Simulation summary

With r2SCAN+rVV10, we obtain for a surface F atom (bonded to Si, and to Al of the adsorbate; level with the adsorbate-free surface's top heavy atom) beside reacted AlCl3 (split into AlCl2F (with F from the slab, on F) and Cl (on Si)) on dimerized Si(100) (2×1) with a monolayer of F, one on each dimer atom (coverage 0.85 per nm²) (remark: other products may be lower) a d(F–Si) of 1.70 angstrom and a distance from surface F to the bonded Al atom of the adsorbate of 1.93 angstrom.